α-Sn4Ir (evaluated at temperature T = 600 K) was studied in r²SCAN, where its size of cubic forces relative to harmonic forces in per cent for classical thermal motion equals 26, its percentage contribution of four-phonon processes to the scattering of heat-carrying phonons equals 8 and its percentage contribution of tunneling to thermal conductivity equals 15. Within r²SCAN, La2O4 [C2/m] (evaluated at temperature T = 600 K) is found to have a size of cubic forces relative to harmonic forces in per cent for classical thermal motion of 26, a percentage contribution of four-phonon processes to the scattering of heat-carrying phonons of 9 and a percentage contribution of tunneling to thermal conductivity of 7. Within r²SCAN+U+rVV10, CrInF4 [C2/m] (evaluated at temperature T = 300 K) is found to have a size of cubic forces relative to harmonic forces in per cent for classical thermal motion of 19, a percentage contribution of four-phonon processes to the scattering of heat-carrying phonons of 25 and a percentage contribution of tunneling to thermal conductivity of 16. Within r²SCAN+U+rVV10, FeBAs2O6 [C2/c] (at 300 K) is found to have a size of cubic forces relative to harmonic forces in per cent for classical thermal motion of 14, a percentage contribution of four-phonon processes to the scattering of heat-carrying phonons of 10 and a percentage contribution of tunneling to thermal conductivity of 10. Heusler MnCo2Si (evaluated at temperature T = 300 K) was studied in r²SCAN, where its size of cubic forces relative to harmonic forces in per cent for classical thermal motion equals 13, its percentage contribution of four-phonon processes to the scattering of heat-carrying phonons equals 8 and its percentage contribution of tunneling to thermal conductivity equals 1. Within r²SCAN+rVV10, InYSe3 [P3m1] (evaluated at temperature T = 300 K) is found to have a size of cubic forces relative to harmonic forces in per cent for classical thermal motion of 20, a percentage contribution of four-phonon processes to the scattering of heat-carrying phonons of 10 and a percentage contribution of tunneling to thermal conductivity of 1. Within r²SCAN+rVV10, CdIn2SiAs4 [I-42m] (at 300 K) is found to have a size of cubic forces relative to harmonic forces in per cent for classical thermal motion of 18, a percentage contribution of four-phonon processes to the scattering of heat-carrying phonons of 15 and a percentage contribution of tunneling to thermal conductivity of 1. Within r²SCAN, ordered In0.5Al0.5P [I-42d] (evaluated at temperature T = 600 K) is found to have a size of cubic forces relative to harmonic forces in per cent for classical thermal motion of 23, a percentage contribution of four-phonon processes to the scattering of heat-carrying phonons of 14 and a percentage contribution of tunneling to thermal conductivity of 1.